Simulation summary

Q: What does HSE06 give for monoclinic K2TlFeF6 (P2_1/c, no. 14)?
A: The computed VBM–CBM gap is 4.17 eV.

Task: estimate the r2SCAN result for Mg6PdPt (R-3m) (remark: metallic, and in good metals electrons carry most of the heat).
Answer: K/G 2.59, speed of sound (longitudinal) 4.64 km s⁻¹, S-wave velocity VS 2.34 km s⁻¹, Debye-averaged speed of sound 2.63 km s⁻¹, θ_Debye 301 K and κph,min 0.77 W/mK

Q: What does r2SCAN give for tetragonal WNi5Zn4 (P4/mmm, no. 123)?
A: The imaginary part of the dielectric constant due to interband transitions at 3 eV is 10 and the imaginary part of the dielectric constant due to interband transitions at 5 eV is 9.9.

Task: estimate the r2SCAN result for La2Ni3OsSi4 (P-4m2).
Answer: imaginary part of the dielectric constant due to interband transitions at 3 eV 11 and imaginary part of the dielectric constant due to interband transitions at 5 eV 10